## periclase (MgO), -1.6% uniaxial strain parallel to [001]
PBE+D3 results
theoretical Eg^dir: 4.849 eV
expt.: unstrained MgO (rock-salt, Fm-3m): band gap = 8.0 eV (approximate value)